First-principles data

hybrid DFT (HSE06) gives a Pd4RhTi5(101) slab in P4/mmm, #123 (t_film = 8.4 Å) a work function φ of 3.8 eV. HISS predicts that the (010) surface of ZrSb in Cmcm (5.2 Å film) has a work function φ of 4.8 eV. DFT (PBEsol) predicts that the (100) surface of Ba2In3Bi2 in C2/m (5.8 Å film) (remark: doubtful: the k-mesh, or the interpolation on it, may be too coarse) has a work function φ of 3.2 eV. DFT (PBEsol) predicts that an AlPt2Sc3(100) slab in Immm, #71 (t_film = 3.5 Å) has a work function φ of 3.1 eV. DFT (r2SCAN) predicts that a Cl-for-Se substitution (site 1 of 3) in a sheet of In6S2Se3Te (16.7% Cl substitution) (remark: doubtful) has a work function φ of 3.9 eV. hybrid DFT (HSE06) gives a Pd2Pt2Sn(100) slab in C2/m, #12 (t_film = 9.4 Å) a work function φ of 4.8 eV. hybrid DFT (HSE06) gives a (100)-oriented slab of C5Ta2Zr3 (slab thickness ca. 14 Å, Miller indices {211} in the underlying cubic lattice, Al substitution at the outermost Ta positions) a work function φ of 5.2 eV. r²SCAN+rVV10 gives a Cl-for-Se substitution (next to 2 Mn and 3 Ni) in a sheet of CoMnNiSe3 (1 of 18 replaced) (remark: doubtful) a work function φ of 5.3 eV. mTASK predicts that an AuCa4Zn(101) slab in P4/mmm, #123 (t_film = 10.5 Å) has a work function φ of 2.4 eV. hybrid DFT (HSE06) predicts that a HfMo2Ta6(100) slab in C2/m, #12 (t_film = 9.8 Å) has a work function φ of 3.9 eV. DFT (PBEsol) gives a neutral Ga vacancy (next to 1 In, 2 Se and 1 Te) in a sheet of In2GaTeSe2 (36-atom cell) (remark: doubtful) a work function φ of 5.5 eV. HSE12s predicts that the (11-20) surface of Hf2TaC2N in P3m1 (8.0 Å film) has a work function φ of 3.2 eV. DFT (PBEsol) predicts that a Hf4N5Ti(100) slab in I4/m, #87 (t_film = 7.0 Å) has a work function φ of 2.6 eV. hybrid DFT (HSE06) predicts that a Ge2IrPt(001) slab in P21/m, #11 (t_film = 18.6 Å) has a work function φ of 4.6 eV. hybrid DFT (HSE06) gives the (100) surface of Ta4Mo in I4/m (7.3 Å film) a work function φ of 4.1 eV. DFT (PBEsol) gives a Si4VW(101) slab in P4/mmm, #123 (t_film = 8.8 Å) a work function φ of 5.0 eV. rev-vdW-DF2 predicts that a two-dimensional (2D) nanosheet of SSeTa in R3m, #160 (4-layer stack) (remark: doubtful) has a work function φ of 5.9 eV. MS-PBEl gives a Ga2Ir2La(100) slab in P4/nmm, #129 (t_film = 6.4 Å) a work function φ of 3.9 eV. HISS gives a GaSc2Zn(110) slab in Fm-3m, #225 (t_film = 7.0 Å) a work function φ of 4.1 eV. DFT (PBEsol) predicts that a LaO4Sr(010) slab in Cm, #8 (t_film = 8.1 Å) has a work function φ of 4.3 eV. DFT (r2SCAN) gives an Al5Ru6Ti(010) slab in Cmmm, #65 (t_film = 6.3 Å) a work function φ of 4.7 eV. mBEEF gives the (100) surface of SrPdAl3 in I4mm (10.8 Å film) a work function φ of 3.9 eV. DFT (PBEsol) gives a BaCrS3(10-10) slab in P63/mmc, #194 (t_film = 11.4 Å) a work function φ of 4.1 eV. DFT (PBEsol) predicts that a Hf2Si2Ta(100) slab in P4/mbm, #127 (t_film = 10.2 Å) has a work function φ of 4.1 eV. hybrid DFT (HSE06) predicts that a (001)-oriented slab of CoRh2Te4 (roughly 12 angstroms thick, using the ordered phase's crystallographic axes, outermost tellurium atoms replaced by selenium) has a work function φ of 5.1 eV. hybrid DFT (HSE06) predicts that an Ag2Au2Sr(100) slab in I4/mmm, #139 (t_film = 6.2 Å) has a work function φ of 3.5 eV. DFT (r2SCAN) predicts that an Os2Si2Y(100) slab in I4/mmm, #139 (t_film = 4.1 Å) has a work function φ of 4.5 eV. r²SCAN+SOC gives the (10-10) surface of PdAuSb2 in P-3m1 (14.7 Å film) a work function φ of 4.7 eV. DFT (PBEsol) gives the (110) surface of HfPdCu in P4/mmm (7.1 Å film) a work function φ of 4.3 eV. DFT (PBEsol) gives the (110) surface of V3PN in Cmcm (11.7 Å film) a work function φ of 3.9 eV. rVV10 gives a sheet of AlB7N4P4 in Cm (1 layer) (remark: doubtful: the k-mesh, or the interpolation on it, may be too coarse) a work function φ of 5.2 eV. hybrid DFT (HSE06) gives a CO2Zr6(10-10) slab in P-31m, #162 (t_film = 19.5 Å) a work function φ of 3.0 eV.